First-principles data

Pd3P2S8 (space group P-3m1), -1% (0001) biaxial strain by PBE+D3(BJ) → lattice strain Δd/d0 of the (0001) planes 0.752 %
SrCuSb (space group P63/mmc), +2% biaxial strain in the (0001) plane by DFT-r2SCAN → lattice strain Δd/d0 of the (0001) planes -1.346 %
In2Ga2SSe3 (space group R3m), +0.8% (0001) biaxial strain by PBE+D3(BJ) → lattice strain Δd/d0 of the (0001) planes -0.599 %
SnSiGe2 (space group P3m1), +0.8% (0001) biaxial strain by DFT-PBE → lattice strain Δd/d0 of the (0001) planes -0.367 %
Ge3SiO8 (space group R-3), -1.2% (0001) biaxial strain by DFT-PBEsol → lattice strain Δd/d0 of the (0001) planes 0.702 %
CrFe3O6 (space group R3), -2% (0001) biaxial strain by DFT-PBE → lattice strain Δd/d0 of the (0001) planes 1.864 %
Hf2SSe2Te (space group P3m1), -1.2% (0001) biaxial strain by PBE+D3(BJ) → lattice strain Δd/d0 of the (0001) planes 0.486 %
GaAlO3 (space group R3c), -1% (0001) biaxial strain by DFT (LDA) → lattice strain Δd/d0 of the (0001) planes 0.665 %
RuNi2AgAl4 (space group R-3m), +2.4% (0001) biaxial strain by DFT-PBE → lattice strain Δd/d0 of the (0001) planes -1.647 %
Co3Ni4Cu3 (space group P3m1), +2% (0001) biaxial strain by DFT-r2SCAN → lattice strain Δd/d0 of the (0001) planes -1.199 %
wurtzite GaP (space group P6_3mc), -1% (0001) biaxial strain by DFT-PBE → lattice strain Δd/d0 of the (0001) planes 0.360 %
MgCdZn2S4 (space group P3m1), +0.75% biaxial strain in the (0001) plane by DFT-r2SCAN → lattice strain Δd/d0 of the (0001) planes -0.543 %
Cd2HgS2Se (space group P3m1), -0.8% (0001) biaxial strain by DFT-PBE → lattice strain Δd/d0 of the (0001) planes 0.678 %
MgZnSe2 (space group P3m1), +2.4% biaxial strain in the (0001) plane by DFT-PBE → lattice strain Δd/d0 of the (0001) planes -1.713 %
Ti4WC5 (space group R-3m), -0.8% (0001) biaxial strain by DFT-PBE → lattice strain Δd/d0 of the (0001) planes 0.474 %
HfZrN2 (space group P-6m2), +1.6% (0001) biaxial strain by DFT-PBE → lattice strain Δd/d0 of the (0001) planes -0.652 %
MnO (space group R-3m), -1% (0001) biaxial strain by DFT-PBEsol → lattice strain Δd/d0 of the (0001) planes 1.189 %
hexagonal LaCl3 (space group P63/m), -2.4% biaxial strain in the (0001) plane by DFT-PBE → lattice strain Δd/d0 of the (0001) planes 2.174 %
Li2TaNbO6 (space group R-3), +1.2% (0001) biaxial strain by DFT-PBEsol → lattice strain Δd/d0 of the (0001) planes -0.861 %
TiCrC2 (space group R-3m), +1.6% biaxial strain in the (0001) plane by DFT-PBEsol → lattice strain Δd/d0 of the (0001) planes -0.997 %
delta2-MoN, -2% (0001) biaxial strain by DFT-PBEsol → lattice strain Δd/d0 of the (0001) planes 1.095 %
ScCo4Si (space group P-6m2), -1.2% (0001) biaxial strain by DFT-PBE → lattice strain Δd/d0 of the (0001) planes 1.027 %
MgZnO2 (space group P3m1), -3% (0001) biaxial strain by DFT (LDA) → lattice strain Δd/d0 of the (0001) planes 3.227 %
MgCdZn2O4 (space group R3m), +0.75% (0001) biaxial strain by DFT-PBE → lattice strain Δd/d0 of the (0001) planes -0.552 %